First-principles data

When orthorhombic LiGaS$_{2}$ is calculated with AMSET without the carriers' screening of phonons (r2SCAN's bands fitted to HSE06's, with spin-orbit coupling), the fraction of electron scattering due to polar phonons in the pure crystal at 600 K is 95 %, the ratio of the maximum n-type power factor along the best axis to the worst-axis power factor at the same carrier concentration (AMSET, 600 K) is 3.9, the maximum n-type power factor along the best axis at 600 K (AMSET) is 8.0 μW/(cm K²), the electrical conductivity σ calculated with AMSET for 10¹⁹ cm⁻³ electron doping at 600 K is 28 S/cm and the AMSET carrier mobility at an n-type doping level of 10¹⁹ cm⁻³ and T = 600 K is 18 cm2/V·s.
We ran r2SCAN on Y$_{3}$Ni$_{6}$Al$_{2}$(1 0 0) surface (Im$\bar{3}$m, #229) (no spin) and found that its surface formation energy is 1.66 J/m2.
We ran Eliashberg theory (on r2SCAN's linear response, with PBEsol's spin-orbit correction) on Cu$_{2}$HfGa (P6$_{3}$/mmc, #194) and found that its γ (r2SCAN, with SOC correction if any) is 5.03 mJ/(mol K²), its r2SCAN superconducting critical temperature from the anisotropic Eliashberg equations with any spin–orbit coupling (SOC) correction applied is 0.2 K, its EPC constant λ is 0.38, its superconducting T$_{c}$ within the isotropic approximation to Eliashberg theory is 0.2 K, its λ$_{L}$ (clean limit) is 58 nm and its clean-limit coherence length (r2SCAN, with any SOC correction) is 2971 nm.
When γ-TiAl (P4/mmm) is calculated with r2SCAN, the G-modulus is 77 GPa and the Young's modulus of elasticity is 189 GPa. In experiments on TiAl (γ, P4/mmm), the shear modulus is 75.7 GPa (298 K) and the Young's modulus is 175 GPa.
When ScHfSi$_{2}$ (Amm2, #38) (pair: Hf Sc) is calculated with PET-MAD, in a cluster expansion on structures that the potential relaxed and DFT didn't (remark: not scaled to DFT), the antisite concentration at 1000 K from a DFT-scaled cluster expansion of a machine-learned potential is 50 % and the ordering energy from an MLIP-based cluster expansion, scaled to DFT is -7 meV per atom.
When Ca11Fe2N10 (Cm) is calculated with HSE06, on the structure from r2SCAN, the optical permittivity ε$_{opt}$ is 5.00.
When chalcopyrite LiGaTe$_{2}$ (temperature: 300, mass of: Li, mass: 107.9) is calculated with Boltzmann equation in r2SCAN+rVV10, with Li's mass set to 107.9, the directionally averaged κ$_{L}$ at room temperature from the r2SCAN phonon BTE with one element's mass altered is 2.68 W/m-K, the largest principal value of the r2SCAN BTE lattice thermal conductivity tensor at room temperature with the mass of one element artificially altered is 3.03 W/m-K, the lattice thermal conductivity along the least conductive direction at room temperature (BTE, r2SCAN, one element's atomic mass modified) is 2.51 W/m-K, the ratio of maximum to minimum directional lattice thermal conductivity at room temperature from the Boltzmann transport equation with r2SCAN and an altered atomic mass for one element is 1.21, the isotopically pure average lattice thermal conductivity at room temperature (r2SCAN, BTE, one element's mass changed) is 2.74 W/m-K and the average frequency-normalised phonon broadening at room temperature from Boltzmann transport in r2SCAN with a modified mass for one element is 1.55 %.
We ran r2SCAN+rVV10 on the (0001) surface of Ta2Mo2O11 (R-3m) and found that its E$_{vac}$ − E$_{VBM}$ is 9.01 eV.
We ran AMSET without the carriers' screening of phonons (r2SCAN's bands fitted to HSE06's, with spin-orbit coupling) on NaGaW2O8 (P2/c) and found that its AMSET-calculated electron mobility μ$_{e}$ at 900 K is 0.0 cm2/V·s, its AMSET-calculated power factor (PF) at 900 K, maximised over electron concentration is 0.8 μW/(cm K²), its n-type Seebeck coefficient S (10¹⁹ cm⁻³, 900 K, AMSET) is -564 μV/K, its peak dimensionless figure of merit for electron carriers at 900 K with an assumed phonon thermal conductivity κ$_{ph}$ is 0.07, its AMSET-calculated n-type mobility at 900 K along the axis with the second-highest mobility is 0.0 cm2/V·s and its intrinsic electron–polar-phonon scattering rate at 900 K is 958.0 per ps.
We ran r2SCAN+rVV10 on Mg$_{2}$Zn$_{3}$Sn$_{2}$ (R3m, #160) and found that its formation enthalpy is 0.05 eV atom⁻¹.
When MgCd$_{2}$Te$_{3}$ (Imm2, #44) (temperature: 300, grain: 20, mass of: Mg, mass: 112.4) is calculated with Boltzmann equation in the hybrid HSE06, with Mg's mass set to 112.4, the average lattice thermal conductivity at room temperature from the Boltzmann transport equation (HSE06, mass of one element changed) is 6.48 W/m-K, the largest principal value of the HSE06 BTE lattice thermal conductivity tensor at room temperature after mass substitution on one element is 6.66 W/m-K, the lowest directional κ$_{L}$ at room temperature from the HSE06 phonon Boltzmann transport equation with one element's mass modified is 6.32 W/m-K, the lattice thermal conductivity anisotropy ratio κ$_{max}$/κ$_{min}$ at room temperature (BTE, HSE06, one element's mass changed) is 1.05, the isotopically pure κ$_{lat}$ at room temperature (orientational average, phonon BTE, HSE06, mass substitution on one element) is 6.60 W/m-K and the average phonon linewidth-to-frequency ratio at room temperature from the HSE06 Boltzmann transport equation with the mass of one element altered is 1.79 %.
We ran r2SCAN on K$_{3}$NaRu$_{2}$O$_{8}$ (C2/c, #15) and found that its formation enthalpy is -1.48 eV atom⁻¹.